Computed values

Within vdW-DF3-opt1, the Ni-Ga-Al compound Ni6GaAl5 in Cmmm, orthorhombic is found to have a D(E) averaged from about 0.4 eV below to about 0.4 eV above E_F of 0.435 states/eV per atom.
Hf4Pd4BiSb3 (hafnium palladium bismuth antimonide) in Fmm2, orthorhombic was studied in r2SCAN+rVV10, where its D(E) averaged from about 0.4 eV below to about 0.4 eV above E_F equals 0.620 states/eV per atom.
Fe9CoPt2 in C2/m (+1.5% biaxial strain in the (001) plane) was studied in DFT (PBEsol), where its D(E) averaged from about 0.4 eV below to about 0.4 eV above E_F equals 0.842 states/eV per atom, its spin polarization near E_F equals -49.77 %, its maximum local spin moment equals 2.727 μ_B, its ΔE vs. the undeformed cell equals 6.096 meV atom⁻¹ and its mean biaxial stress (tension positive) equals 5.247 GPa.
Ta8SeS3 in I4mm (at 3 GPa) was studied in BEEF-vdW, where its D(E) averaged from about 0.4 eV below to about 0.4 eV above E_F equals 0.554 states/eV per atom.